With rev-vdW-DF2, we obtain for SiH2 adsorbed on the Ru (10-15) facet (remark: some starts fell apart, so it may be short-lived) a Bader net charge Q_ads of 0.09 e, a ΔWF on adsorption, 1.35 nm² per adsorbate of 0.00 eV and a wavenumber of the stiffest harmonic adsorbate mode of 1419 cm⁻¹.

Calculations on GaEt3 adsorbed on bare Mo(110) (molecular adsorption, coverage 0.89 nm⁻²) with r2SCAN+rVV10 (remark: at best metastable, as a reacted form is lower in r2SCAN+rVV10) yield a sum of the net atomic Bader charges over the adsorbate of -0.58 e and an adsorbate-induced work function change of -0.86 eV.

With r2SCAN+rVV10, we obtain for SiPh(OMe)3 adsorbed on dried amorphous SiO2, with strained, exposed Si and 1.4 free OH per nm² (coverage 0.69 per nm², intact) (remark: one small patch, and a learned potential made the glass; the surface is metastable, as it has a lower form; at best metastable, as a reacted form is lower in r2SCAN+rVV10) a sum of the net atomic Bader charges over the adsorbate of 0.05 e and an E_vac(after adsorption) − E_vac(before adsorption) of -1.04 eV.